Relaxed structures from a DFT study of a Si dangling bond (backed by two O and one Si) near the interface of SiO2 on Si(111)

They can include metastable forms and reference structures, such as a clean host or a free molecule. Learned potentials proposed many of the starting structures, and made any amorphous part.

A reaction's end (ClH6O85Si182, net moment 1 μB), relaxed in r2SCAN:
274
Lattice="11.5491 0 0 0 13.3358 0 -0.2515 0.7446 30.4363" pbc="T T T"
Si 9.545 3.627 0.545
Si 7.62 0.198 0.64
Si 11.442 0.285 0.692
Si 1.958 3.45 0.726
Si 0.037 6.904 0.73
Si 3.761 6.935 0.744
Si 1.856 10.274 0.712
Si 5.611 10.338 0.685
Si 9.59 10.26 0.663
Si 3.782 0.387 0.769
Si 5.675 3.599 0.803
Si 7.62 6.855 0.837
Si 7.593 9.168 1.341
Si 7.649 2.462 1.376
Si 11.459 2.511 1.431
Si 1.852 12.519 1.427
Si 1.9 5.715 1.478
Si 9.614 5.808 1.472
Si 11.494 9.139 1.483
Si 3.757 9.156 1.517
Si 5.677 12.526 1.497
Si 9.546 12.47 1.473
Si 5.666 5.814 1.574
Si 3.821 2.499 1.738
Si 7.619 9.155 3.745
Si 7.648 2.469 3.771
Si 11.473 2.492 3.81
Si 1.876 5.768 3.843
Si 9.589 5.8 3.829
Si 11.48 9.139 3.834
Si 1.85 12.494 3.803
Si 9.55 12.475 3.827
Si 5.689 5.816 3.905
Si 3.777 9.15 3.861
Si 5.694 12.497 3.851
Si 3.794 2.484 4.029
Si 9.556 1.366 4.602
Si 7.644 4.692 4.592
Si 11.49 4.692 4.642
Si 1.852 8.01 4.605
Si 9.536 8.038 4.588
Si 5.714 8.054 4.625
Si 3.763 11.381 4.628
Si 7.621 11.359 4.597
Si 11.48 11.369 4.605
Si 1.826 1.36 4.65
Si 5.745 1.365 4.665
Si 3.781 4.714 4.721
Si 1.835 1.353 7.009
Si 5.731 1.357 7.01
Si 9.555 1.363 6.965
Si 3.783 4.705 7.048
Si 7.643 4.698 6.954
Si 11.487 4.695 6.991
Si 1.857 8.018 6.96
Si 5.716 8.045 6.983
Si 9.547 8.033 6.962
Si 3.772 11.371 6.989
Si 7.632 11.355 6.962
Si 11.476 11.365 6.964
Si 1.841 10.239 7.746
Si 7.644 0.234 7.768
Si 11.457 0.239 7.783
Si 3.781 0.257 7.782
Si 1.849 3.581 7.788
Si 5.728 3.588 7.764
Si 9.554 3.585 7.751
Si 3.784 6.934 7.776
Si 7.628 6.918 7.768
Si 11.478 6.923 7.755
Si 5.703 10.264 7.77
Si 9.555 10.252 7.763
Si 3.782 0.254 10.149
Si 1.854 3.582 10.136
Si 5.736 3.585 10.11
Si 9.555 3.588 10.101
Si -0.057 6.92 10.117
Si 3.786 6.92 10.124
Si 7.629 6.92 10.137
Si 1.835 10.228 10.101
Si 5.707 10.258 10.128
Si 9.559 10.254 10.132
Si 7.635 13.567 10.12
Si 11.454 13.571 10.143
Si -0.088 2.471 10.892
Si 3.803 2.502 10.891
Si 7.65 2.453 10.891
Si 1.866 5.804 10.919
Si 5.697 5.795 10.917
Si 9.568 5.813 10.89
Si -0.084 9.126 10.942
Si 3.769 9.143 10.884
Si 7.634 9.151 10.917
Si 1.84 12.444 10.877
Si 5.71 12.473 10.934
Si 9.529 12.466 10.962
Si 7.667 2.447 13.241
Si -0.082 2.471 13.236
Si 3.817 2.526 13.238
Si 9.588 5.813 13.239
Si 3.766 9.138 13.225
Si 1.832 12.422 13.221
Si 1.883 5.8 13.285
Si 5.691 5.781 13.278
Si -0.096 9.112 13.32
Si 7.639 9.153 13.279
Si 5.709 12.473 13.301
Si 9.504 12.473 13.338
Si 1.885 1.347 13.833
Si 7.666 4.68 13.944
Si 5.716 1.39 14.023
Si -0.049 4.686 14.041
Si 5.697 8.029 13.96
Si 3.768 11.345 14.025
Si 9.574 1.371 14.13
Si 1.869 8.02 14.065
Si 9.51 7.997 14.128
Si 11.428 11.35 14.059
Si 3.773 4.71 14.196
Si 7.59 11.338 14.192
Si 1.918 1.317 16.112
Si 7.695 4.644 16.259
Si 5.686 8.028 16.278
Si 5.71 1.402 16.365
Si -0.01 4.69 16.395
Si 1.886 8.027 16.424
Si 3.738 11.334 16.372
Si 11.365 11.333 16.412
Si 9.604 1.391 16.529
Si 9.464 7.932 16.522
Si 3.774 4.712 16.647
Si 7.544 11.316 16.616
Si 3.792 13.574 17.029
Si 1.764 10.271 17.098
Si 0.061 13.581 17.064
Si 1.824 3.41 17.155
Si 5.805 3.626 17.173
Si 7.441 6.774 17.17
Si -0.049 6.921 17.158
Si 7.597 13.629 17.172
Si 9.617 3.669 17.254
Si 3.852 7.03 17.33
Si 5.549 10.146 17.287
Si 9.484 10.144 17.314
H 3.738 13.617 18.509
O 0.538 13.688 18.65
O 1.565 2.861 18.701
O 6.92 6.454 18.729
O 1.648 10.335 18.731
O 7.388 0.51 18.797
O 6.154 3.858 18.782
O 9.734 3.925 18.891
O 4.171 7.439 18.92
O 5.229 9.862 18.904
O 9.552 9.921 18.964
Si 1.188 1.537 19.547
Si 0.102 6.903 19.48
Si 6.563 5.16 19.671
Si 4.529 8.73 19.866
Cl 1.603 5.58 19.974
O 10.23 6.313 20.049
O 0.533 8.348 20.103
O 7.943 11.635 20.065
Si 8.008 13.242 20.144
Si 9.525 4.839 20.224
Si 1.598 9.591 20.155
O 2.504 0.983 20.301
O 9.534 13.723 20.307
Si 8.895 10.366 20.375
O 7.932 4.9 20.493
O 3.115 9.175 20.519
O 0.093 1.877 20.681
O 5.303 5.359 20.684
O 7.99 9.224 21.069
O 5.519 8.507 21.151
O 1.111 10.685 21.228
Si 10.596 0.883 21.412
O 10.04 10.743 21.432
O 7.204 13.767 21.408
O 4.763 1.374 21.516
O 10.182 4.202 21.534
Si 3.165 1.43 21.697
Si -0.131 11.309 22.033
O -0.178 12.923 21.985
O 2.703 2.941 22.078
Si 6.705 9.172 22.058
Si 5.167 5.526 22.291
Si 6.033 0.89 22.377
O 9.905 1.789 22.572
O 6.317 10.653 22.595
O 6.623 6.102 22.677
O 1.426 7.167 22.665
O 3.931 6.481 22.754
Si 10.404 3.319 22.856
H 10.19 8.056 22.912
O 2.678 13.774 22.888
O 5.065 4.137 23.119
H 0.687 7.598 23.105
O 0.392 3.239 23.246
O 6.607 2.058 23.315
O 5.591 13.017 23.326
Si 1.962 3.385 23.457
O 7.082 8.419 23.464
Si 2.532 6.433 23.594
O 0.005 10.833 23.559
O 2.276 4.878 23.895
Si 6.056 11.591 23.884
Si 7.013 6.899 24.012
Si 5.988 3.285 24.137
O 9.695 4.016 24.116
Si 2.313 0.758 24.444
O 2.419 2.36 24.631
O 8.422 6.34 24.618
O 0.791 13.665 24.73
O 7.22 4.077 24.789
O 4.839 11.075 24.806
O 7.359 11.757 24.846
H 9.903 13.092 24.843
O 2.318 10.93 24.926
Si 0.746 10.594 24.963
Si 8.644 4.773 25.051
O 5.79 6.619 25.06
O 2.431 7.105 25.079
O 0.646 9.025 25.29
O 5.064 2.804 25.37
O 3.343 13.29 25.398
Si 3.567 11.694 25.588
Si 11.131 13.078 25.634
O 0.038 11.563 26.047
Si 1.514 7.937 26.115
Si 7.559 11.992 26.439
O 9.093 4.668 26.602
Si 5.742 6.257 26.645
O 7.535 13.562 26.817
Si 5.096 3.23 26.93
O 8.96 11.313 26.889
O 5.799 4.69 27.026
O 0.37 7.141 26.967
O 10.918 13.968 26.956
O 7.066 7.003 27.153
O 2.503 8.612 27.207
O 3.774 11.438 27.176
O 4.388 6.796 27.306
O 6.383 11.276 27.257
O 3.627 3.301 27.572
O 5.912 2.115 27.754
O 8.475 2.436 27.805
O 10.932 3.162 27.793
O 10.648 9.382 27.781
O 1.554 1.761 27.904
Si 9.42 3.728 27.881
Si 7.313 1.351 27.957
Si -0.046 1.663 28.037
Si 3.792 8.093 28.039
O 4.933 9.23 28.037
Si 5.039 10.84 27.999
O 9.491 7.056 28.096
Si 10.928 7.797 28.075
Si 9.323 10.278 28.076
O 8.082 9.239 28.224
Si 7.988 7.626 28.285
Si 2.682 2.62 28.68
O 9.227 4.456 29.321
O 7.346 14.044 29.437
O 11.077 1.091 29.486
O 0.034 7.63 29.534
O 3.391 7.701 29.54
O 9.477 11.104 29.453
O 5.083 11.367 29.516
O 3.508 1.563 29.602
O 1.982 3.801 29.566
O 7.285 7.228 29.668
H 1.621 10.97 29.656
H 5.255 4.367 29.758

A reaction's end (ClH6O85Si182, net moment 1 μB), relaxed in r2SCAN under constraints:
274
Lattice="11.5491 0 0 0 13.3358 0 -0.2515 0.7446 30.4363" pbc="T T T"
Si 9.545 3.625 0.544
Si 7.613 0.201 0.636
Si 11.437 0.282 0.688
Si 1.959 3.449 0.716
Si 0.034 6.899 0.732
Si 3.752 6.936 0.742
Si 1.853 10.274 0.711
Si 5.607 10.331 0.69
Si 9.588 10.258 0.668
Si 3.782 0.388 0.762
Si 5.673 3.601 0.8
Si 7.618 6.853 0.85
Si 7.591 9.167 1.346
Si 7.647 2.464 1.376
Si 11.46 2.509 1.425
Si 1.849 12.521 1.421
Si 1.897 5.712 1.48
Si 9.612 5.804 1.478
Si 11.493 9.136 1.483
Si 3.751 9.155 1.521
Si 5.674 12.524 1.494
Si 9.54 12.471 1.469
Si 5.658 5.815 1.574
Si 3.82 2.499 1.734
Si 7.616 9.158 3.748
Si 7.644 2.472 3.771
Si 11.471 2.495 3.805
Si 1.872 5.77 3.844
Si 9.586 5.801 3.834
Si 11.477 9.141 3.834
Si 1.846 12.499 3.798
Si 5.689 12.5 3.849
Si 9.545 12.479 3.824
Si 5.682 5.819 3.906
Si 3.772 9.153 3.864
Si 3.79 2.487 4.026
Si 1.823 1.363 4.649
Si 9.553 1.369 4.599
Si 7.639 4.695 4.592
Si 11.487 4.693 4.644
Si 1.848 8.012 4.607
Si 9.533 8.04 4.589
Si 5.71 8.057 4.626
Si 3.757 11.386 4.624
Si 7.617 11.363 4.596
Si 11.476 11.373 4.601
Si 5.741 1.368 4.663
Si 3.776 4.716 4.723
Si 1.831 1.36 7.008
Si 5.726 1.363 7.009
Si 9.551 1.368 6.963
Si 3.779 4.71 7.05
Si 7.638 4.704 6.955
Si 11.484 4.699 6.992
Si 1.853 8.024 6.962
Si 9.543 8.039 6.963
Si 5.71 8.052 6.983
Si 3.766 11.379 6.984
Si 7.627 11.361 6.96
Si 11.472 11.371 6.961
Si 1.837 10.247 7.745
Si 7.64 0.24 7.766
Si 11.453 0.246 7.782
Si 3.777 0.264 7.781
Si 1.845 3.586 7.791
Si 5.724 3.593 7.766
Si 9.549 3.59 7.75
Si 3.78 6.94 7.776
Si 7.623 6.925 7.768
Si 11.474 6.929 7.755
Si 5.696 10.273 7.765
Si 9.55 10.26 7.762
Si 3.778 0.263 10.149
Si 1.85 3.591 10.139
Si 5.731 3.593 10.112
Si 9.55 3.596 10.1
Si -0.061 6.929 10.116
Si 3.782 6.93 10.123
Si 7.623 6.93 10.136
Si 1.832 10.238 10.1
Si 5.699 10.27 10.121
Si 9.554 10.264 10.13
Si 7.631 13.576 10.119
Si 11.45 13.58 10.142
Si 3.798 2.51 10.895
Si 7.646 2.46 10.891
Si 11.457 2.48 10.894
Si 1.863 5.815 10.919
Si 5.692 5.805 10.918
Si 9.562 5.821 10.884
Si -0.087 9.136 10.939
Si 3.765 9.153 10.884
Si 7.624 9.165 10.907
Si 1.836 12.455 10.878
Si 5.706 12.483 10.934
Si 9.525 12.476 10.962
Si -0.087 2.484 13.24
Si 3.814 2.537 13.243
Si 7.662 2.456 13.24
Si 9.581 5.825 13.231
Si 3.762 9.148 13.227
Si 1.827 12.435 13.223
Si 1.882 5.814 13.284
Si 5.687 5.794 13.281
Si -0.098 9.121 13.315
Si 7.63 9.17 13.266
Si 5.706 12.485 13.303
Si 9.5 12.484 13.338
Si 1.88 1.36 13.839
Si 7.662 4.689 13.94
Si 5.713 1.401 14.03
Si -0.053 4.705 14.033
Si 5.697 8.043 13.964
Si 3.765 11.356 14.023
Si 9.568 1.383 14.133
Si 1.866 8.031 14.071
Si 9.5 8.013 14.104
Si 11.424 11.358 14.056
Si 3.769 4.72 14.199
Si 7.587 11.351 14.194
Si 1.91 1.312 16.121
Si 7.688 4.656 16.254
Si 5.694 8.041 16.285
Si 5.709 1.421 16.375
Si -0.02 4.72 16.384
Si 1.885 8.041 16.431
Si 3.738 11.344 16.368
Si 11.359 11.337 16.41
Si 9.596 1.41 16.535
Si 9.469 7.946 16.482
Si 7.546 11.333 16.621
Si 3.761 4.726 16.653
Si 3.795 13.581 17.033
Si 1.8 3.416 17.129
Si 1.763 10.285 17.099
Si 0.045 13.583 17.061
Si 5.796 3.649 17.181
Si 9.617 3.692 17.249
Si 7.466 6.791 17.157
Si -0.057 6.949 17.159
Si 7.594 13.647 17.189
Si 3.855 7.05 17.331
Si 9.48 10.142 17.307
Si 5.553 10.165 17.288
H 3.74 13.615 18.512
O 1.484 2.892 18.711
O 7.005 6.466 18.731
O 1.646 10.359 18.732
O 0.522 13.689 18.653
O 7.389 0.532 18.816
O 6.142 3.897 18.788
O 9.764 3.969 18.881
O 4.199 7.478 18.914
O 5.234 9.903 18.911
O 9.549 9.888 18.953
Si 0.054 6.929 19.507
Si 1.171 1.525 19.552
Si 6.607 5.184 19.67
H 1.881 4.204 19.774
Si 4.537 8.767 19.869
O 10.123 6.394 20.044
O 7.992 11.647 20.029
Cl 2.633 5.219 20.088
O 0.526 8.383 20.13
Si 9.531 4.874 20.219
Si 1.597 9.621 20.159
Si 8.011 13.251 20.158
O 2.511 1.008 20.287
Si 8.912 10.362 20.364
O 9.515 13.789 20.352
O 7.945 4.849 20.513
O 3.114 9.193 20.517
O 0.11 1.882 20.708
O 5.39 5.465 20.694
O 7.994 9.248 21.085
O 5.52 8.542 21.159
O 1.134 10.731 21.231
O 10.065 10.742 21.409
O 7.186 13.697 21.438
Si 10.594 0.917 21.453
O 4.761 1.329 21.531
O 10.26 4.247 21.501
Si 3.164 1.391 21.71
Si -0.126 11.323 22.036
O 11.343 12.938 22.011
O 2.717 2.888 22.134
Si 6.706 9.205 22.069
Si 5.227 5.567 22.297
Si 6.033 0.87 22.403
O 9.957 1.86 22.613
O 1.407 6.906 22.616
O 6.314 10.691 22.587
O 6.674 6.14 22.712
O 3.977 6.498 22.78
Si 10.452 3.402 22.855
O 2.658 13.718 22.88
H 0.663 7.359 23.021
O 5.129 4.146 23.064
O 6.63 2.057 23.303
O 0.435 3.368 23.276
O 5.581 13.033 23.394
Si 2.008 3.365 23.516
O 7.068 8.468 23.49
Si 2.575 6.363 23.605
O 0 10.827 23.556
Si 6.048 11.588 23.903
O 2.459 4.81 24.001
Si 7.019 6.95 24.049
Si 6.018 3.299 24.112
O 9.713 4.12 24.083
Si 2.288 0.696 24.437
O 2.391 2.291 24.664
O 8.418 6.393 24.675
O 0.761 13.614 24.705
O 7.245 4.088 24.778
O 4.832 11.04 24.808
O 2.307 10.875 24.935
O 7.356 11.734 24.86
H 9.873 13.062 24.862
O 2.402 7.117 25.04
Si 0.728 10.57 24.964
Si 8.653 4.815 25.055
O 5.783 6.648 25.076
O 5.063 2.83 25.328
O 0.603 9.003 25.289
O 3.315 13.237 25.397
Si 3.554 11.646 25.592
Si 11.112 13.049 25.637
Si 1.493 7.925 26.102
O 0.026 11.538 26.053
Si 7.557 11.976 26.451
O 9.106 4.668 26.601
Si 5.729 6.255 26.653
O 7.543 13.547 26.822
Si 5.089 3.227 26.897
O 8.959 11.297 26.898
O 5.794 4.685 27.012
O 0.364 7.122 26.968
O 10.924 13.955 26.951
O 7.049 6.995 27.177
O 2.493 8.598 27.187
O 3.765 11.406 27.181
O 4.366 6.775 27.313
O 6.378 11.266 27.269
O 3.622 3.288 27.547
O 5.904 2.102 27.709
O 8.465 2.438 27.796
O 10.929 3.149 27.788
O 10.646 9.367 27.79
Si 7.306 1.35 27.945
O 1.553 1.752 27.911
Si 9.42 3.722 27.878
Si -0.047 1.652 28.035
Si 3.774 8.082 28.033
O 4.927 9.208 28.03
Si 5.034 10.818 28.003
O 9.484 7.044 28.096
Si 10.923 7.78 28.077
Si 9.324 10.265 28.086
O 8.08 9.229 28.237
Si 7.984 7.616 28.298
Si 2.686 2.619 28.67
O 9.229 4.449 29.319
O 7.327 0.723 29.432
O 11.067 1.081 29.482
O 0.029 7.611 29.536
O 3.367 7.707 29.537
O 9.479 11.098 29.458
O 5.073 11.345 29.52
O 3.518 1.569 29.596
O 1.991 3.804 29.556
O 7.288 7.219 29.683
H 1.62 10.966 29.655
H 5.255 4.368 29.755

A reaction's end (ClH6O85Si182, net moment 1 μB), relaxed in r2SCAN:
274
Lattice="11.5491 0 0 0 13.3358 0 -0.2515 0.7446 30.4363" pbc="T T T"
Si 9.546 3.623 0.541
Si 7.616 0.199 0.636
Si 11.439 0.282 0.688
Si 1.962 3.447 0.716
Si 0.035 6.897 0.731
Si 3.754 6.933 0.738
Si 1.855 10.272 0.711
Si 5.609 10.329 0.689
Si 9.59 10.256 0.669
Si 3.783 0.386 0.761
Si 5.676 3.598 0.8
Si 7.619 6.851 0.846
Si 7.593 9.164 1.345
Si 7.649 2.462 1.376
Si 11.462 2.509 1.424
Si 1.852 12.519 1.421
Si 1.899 5.71 1.479
Si 9.613 5.802 1.476
Si 11.495 9.134 1.483
Si 3.753 9.152 1.52
Si 5.676 12.523 1.493
Si 9.543 12.469 1.47
Si 5.66 5.813 1.573
Si 3.822 2.497 1.734
Si 7.619 9.155 3.747
Si 7.647 2.47 3.77
Si 11.474 2.493 3.804
Si 1.875 5.768 3.843
Si 9.589 5.799 3.832
Si 11.48 9.138 3.834
Si 1.85 12.496 3.798
Si 5.693 12.497 3.848
Si 9.549 12.477 3.824
Si 5.685 5.816 3.905
Si 3.775 9.15 3.863
Si 3.793 2.484 4.025
Si 1.826 1.361 4.648
Si 9.556 1.367 4.598
Si 7.642 4.693 4.592
Si 11.49 4.691 4.643
Si 1.851 8.01 4.606
Si 9.536 8.038 4.589
Si 5.713 8.054 4.626
Si 3.762 11.383 4.625
Si 7.62 11.36 4.596
Si 11.479 11.371 4.601
Si 5.744 1.366 4.663
Si 3.779 4.713 4.722
Si 1.835 1.357 7.008
Si 5.73 1.361 7.008
Si 9.555 1.366 6.962
Si 3.782 4.707 7.049
Si 7.642 4.702 6.954
Si 11.487 4.697 6.991
Si 1.857 8.021 6.96
Si 5.714 8.049 6.983
Si 9.547 8.036 6.963
Si 3.771 11.376 6.986
Si 7.631 11.358 6.961
Si 11.476 11.369 6.961
Si 9.553 3.588 7.75
Si 1.841 10.244 7.744
Si 7.644 0.238 7.766
Si 11.457 0.244 7.782
Si 3.78 0.262 7.781
Si 1.849 3.584 7.791
Si 5.728 3.591 7.766
Si 3.784 6.938 7.776
Si 7.627 6.922 7.768
Si 11.478 6.926 7.755
Si 5.702 10.269 7.768
Si 9.555 10.257 7.762
Si 3.781 0.261 10.149
Si 1.853 3.588 10.139
Si 5.735 3.591 10.113
Si 9.554 3.593 10.099
Si -0.057 6.926 10.116
Si 3.786 6.927 10.123
Si 7.628 6.927 10.136
Si 1.837 10.235 10.098
Si 5.705 10.267 10.126
Si 9.56 10.262 10.131
Si 7.635 13.574 10.118
Si 11.454 13.578 10.142
Si -0.089 2.478 10.895
Si 3.802 2.509 10.896
Si 7.65 2.458 10.892
Si 1.867 5.812 10.92
Si 5.696 5.802 10.918
Si 9.567 5.818 10.883
Si -0.082 9.133 10.939
Si 3.77 9.15 10.885
Si 7.633 9.16 10.912
Si 1.84 12.451 10.876
Si 5.71 12.48 10.934
Si 9.528 12.474 10.962
Si -0.083 2.48 13.241
Si 3.815 2.535 13.244
Si 7.666 2.453 13.242
Si 9.586 5.819 13.231
Si 3.769 9.147 13.228
Si 1.831 12.43 13.219
Si 1.889 5.81 13.286
Si 5.69 5.791 13.281
Si -0.091 9.121 13.315
Si 7.637 9.168 13.273
Si 5.71 12.484 13.302
Si 9.503 12.485 13.338
Si 1.883 1.352 13.837
Si 7.665 4.687 13.939
Si 5.716 1.399 14.028
Si -0.047 4.702 14.033
Si 5.702 8.04 13.964
Si 3.769 11.355 14.024
Si 9.572 1.382 14.14
Si 1.871 8.029 14.07
Si 9.51 8.007 14.106
Si 11.427 11.359 14.056
Si 3.775 4.718 14.206
Si 7.591 11.352 14.196
Si 1.909 1.323 16.116
Si 7.69 4.653 16.253
Si 5.693 8.047 16.284
Si 5.708 1.418 16.372
Si -0.011 4.707 16.385
Si 1.897 8.046 16.434
Si 11.361 11.342 16.409
Si 3.741 11.351 16.369
Si 9.602 1.407 16.543
Si 9.456 7.948 16.492
Si 7.547 11.337 16.623
Si 3.764 4.725 16.662
Si 3.788 13.59 17.032
Si -0.054 6.945 17.131
Si 1.765 10.293 17.095
Si 0.054 13.585 17.078
Si 1.812 3.417 17.152
Si 5.799 3.643 17.179
Si 9.619 3.693 17.25
Si 7.453 6.783 17.162
Si 7.593 13.65 17.191
Si 3.863 7.045 17.336
Si 9.482 10.147 17.309
Si 5.554 10.171 17.293
H 3.734 13.626 18.512
O 1.47 2.845 18.668
O 6.987 6.455 18.734
O 1.64 10.37 18.727
O 0.516 13.667 18.67
O 7.377 0.529 18.817
O 6.157 3.878 18.784
O 9.758 3.982 18.881
O 4.219 7.495 18.903
O 5.236 9.918 18.916
O 9.552 9.879 18.954
Si -0.006 6.997 19.476
Si 1.166 1.532 19.551
Si 6.593 5.17 19.672
H 1.251 5.871 19.843
Si 4.539 8.774 19.867
O 10.13 6.393 20.05
O 7.989 11.641 20.018
Cl 2.556 5.191 20.086
O 0.515 8.404 20.121
Si 9.524 4.869 20.225
Si 1.6 9.641 20.156
Si 8.006 13.245 20.155
O 2.496 0.998 20.295
O 9.51 13.781 20.342
Si 8.91 10.36 20.363
O 7.939 4.86 20.516
O 3.11 9.199 20.509
O 0.096 1.884 20.703
O 5.361 5.421 20.688
O 7.992 9.246 21.083
O 5.517 8.547 21.159
O 1.131 10.741 21.232
Si 10.584 0.918 21.444
O 10.065 10.738 21.406
O 7.187 13.681 21.442
O 4.759 1.305 21.514
O 10.252 4.258 21.51
Si 3.163 1.385 21.706
Si -0.132 11.329 22.038
O 11.33 12.941 22.016
O 2.744 2.883 22.142
Si 6.704 9.205 22.07
Si 5.201 5.564 22.291
Si 6.028 0.864 22.396
O 9.933 1.86 22.599
O 1.387 6.939 22.613
O 6.314 10.691 22.59
O 6.653 6.145 22.691
O 3.966 6.506 22.782
Si 10.449 3.391 22.852
O 2.662 13.718 22.886
H 0.662 7.403 23.039
O 5.112 4.155 23.081
O 6.618 2.064 23.283
O 0.434 3.33 23.259
O 5.584 13.036 23.401
Si 2.007 3.361 23.504
O 7.069 8.464 23.486
Si 2.556 6.371 23.59
O -0.001 10.826 23.555
Si 6.048 11.589 23.906
O 2.423 4.819 23.98
Si 7.014 6.94 24.033
Si 6.013 3.297 24.108
O 9.725 4.11 24.089
Si 2.29 0.704 24.441
O 2.391 2.299 24.667
O 8.415 6.381 24.653
O 0.763 13.619 24.709
O 7.248 4.079 24.768
O 4.83 11.042 24.811
O 2.305 10.879 24.937
O 7.356 11.73 24.862
H 9.874 13.07 24.861
Si 8.654 4.808 25.047
O 2.392 7.117 25.033
Si 0.726 10.573 24.965
O 5.785 6.639 25.069
O 5.071 2.819 25.332
O 0.601 9.007 25.291
O 3.314 13.241 25.404
Si 3.552 11.65 25.594
Si 11.112 13.054 25.637
Si 1.49 7.924 26.099
O 0.022 11.541 26.052
Si 7.557 11.975 26.452
O 9.1 4.669 26.597
Si 5.733 6.252 26.647
O 7.542 13.546 26.822
Si 5.094 3.224 26.898
O 8.958 11.296 26.9
O 5.799 4.682 27.008
O 0.361 7.122 26.966
O 10.922 13.957 26.953
O 7.051 6.996 27.17
O 2.493 8.593 27.185
O 3.764 11.406 27.183
O 4.37 6.773 27.307
O 6.377 11.264 27.27
O 3.626 3.288 27.548
O 5.906 2.102 27.717
O 8.467 2.436 27.792
O 10.929 3.153 27.787
O 10.646 9.366 27.791
Si 7.309 1.349 27.945
O 1.553 1.754 27.91
Si 9.419 3.724 27.874
Si -0.047 1.655 28.034
Si 3.775 8.078 28.029
O 4.926 9.206 28.029
Si 5.033 10.816 28.003
O 9.484 7.043 28.097
Si 10.923 7.779 28.076
Si 9.323 10.264 28.087
O 8.08 9.228 28.239
Si 7.983 7.615 28.296
Si 2.688 2.619 28.669
O 9.227 4.447 29.317
O 7.334 0.721 29.433
O 11.07 1.085 29.482
O 0.031 7.609 29.535
O 3.37 7.7 29.534
O 9.48 11.097 29.459
O 5.073 11.342 29.52
O 3.518 1.567 29.595
O 1.994 3.805 29.556
O 7.286 7.216 29.68
H 1.621 10.964 29.655
H 5.258 4.366 29.755
